Q: What does rVV10 give for the Ir-Pt-Co compound Ir2PtCo3 in P4/mmm, #123?
A: The net moment is 0.54 μB per atom.

Q: What does HSE06 give for the Ni-Co-Au-In compound Ni4CoAu2In3 in Pm, #6?
A: The net moment is 0.22 μB per atom.

Q: What does r2SCAN give for the magnesium manganese copper sulfide MgMnCu2S4 in I-42m, #121?
A: The net moment is 0.38 μB per atom.

Task: estimate the LDA result for CsCoF3 in P63/mmc.
Answer: net moment 0.60 μB per atom

Q: What does HSE06 give for PuCu2Si2 in I4/mmm (remark: not the ground state)?
A: The net moment is 1.00 μB per atom.

Task: estimate the PBEsol result for the (100) surface of WCo3 in I4/mmm (3.6 Å film).
Answer: net moment 0.45 μB per atom

Task: estimate the r2SCAN result for the (010) surface plane of europium fluoride EuF3 in Pnma, #62 (10.5 Å film).
Answer: net moment 1.50 μB per atom

Q: What does HSE06 give for the (11-20) surface plane of Co-Cu-Al compound CoCu2Al in R3m, #160 (6.5 Å film)?
A: The net moment is 0.46 μB per atom.